First-principles data

| Crystal | Space group | System | Method | Calculated band gap Eg [eV] | observed |
|---|---|---|---|---|---|
| RbLi2NbS4 | #121 | - | hybrid DFT (HSE06) | 3.08 | - |
| KLuHgF6 | #174 | - | hybrid DFT (HSE06) | 5.28 | - |
| silver tetrafluoroaurate | #12 | - | hybrid DFT (HSE06) | 2.79 | - |
| WRuSn | #216 | - | hybrid DFT (HSE06) | 0.38 | - |
| SrAlSbTe4 | #40 | - | DFT (r2SCAN) | 0.98 | - |
| MnAs3 | #204 | - | DFT (r2SCAN) | 0.00 | - |
| LiLuGeO4 | #82 | - | hybrid DFT (HSE06) | 5.76 | - |
| GeSb4Te4 | #164 | - | hybrid DFT (HSE06) | 0.00 | - |
| CuGaS2 | Pmc21 | - | hybrid DFT (HSE06) | 1.90 | CuGaS2 (chalcopyrite, I-42d): band gap 2.43 eV (300 K) |
| RbTlSe2 | I-4m2 | - | HSEsol | 1.09 | - |
| hafnium tungstate | #12 | - | hybrid DFT (HSE06) | 4.75 | - |
| CsBiTe2 | #166 | - | hybrid DFT (HSE06) | 1.59 | - |
| Li2BeCl4 | #121 | - | HSEsol | 7.53 | - |
| KLaSiS4 | #4 | - | TASK | 4.02 | - |
| Ag2TcCl6 | #225 | - | hybrid DFT (HSE06) | 2.56 | - |
| KLi3U4O12 | #204 | - | r²SCAN+U | 2.41 | - |
| WSe3Br6 | P-1 | - | r²SCAN+rVV10 | 0.18 | - |
| Ti2SeS5 | Pm | - | hybrid DFT (HSE06) | 1.09 | - |
| YThB4 | Immm | - | DFT (r2SCAN) | 0.00 | - |
| Co4S15 | #6 | - | hybrid DFT (HSE06) | 1.34 | - |
| rubidium telluride | #2 | - | hybrid DFT (HSE06) | 1.82 | Rb2Te (phase not stated): band gap 3.3 eV |
| BaZn2P2 | #62 | start: r²SCAN | GW (G0W0@r²SCAN) | 1.04 | - |
| NaSrP | #189 | - | r²SCANh | 2.25 | - |
| MgO | Fm-3m | - | r²SCAN+rVV10 | 5.71 | band gap 7.8 eV (rock-salt, approximate) |